DFT results

Crystal  Symmetry  Method  Remark  Formation energy referenced to the C2 phases of Mg2Cd2HgTe5 and Mg2Cd2HgSe5 [meV per atom]
Mg2Cd2HgTeSe4  C2  vdW-DF-cx  doubtful: it includes the strain energy of another functional's geometry  12.94